Simulation summary

Q: What does PBE+D3(BJ) give for 1T-HfS2 [P-3m1]?
A: The hole conductivity effective mass (directional harmonic mean) is 0.656 m_e.

Q: What does r²SCAN give for KH$_{2}$P [P2$_{1}$/m, #11]?
A: The hole conductivity effective mass (directional harmonic mean) is 0.767 m_e.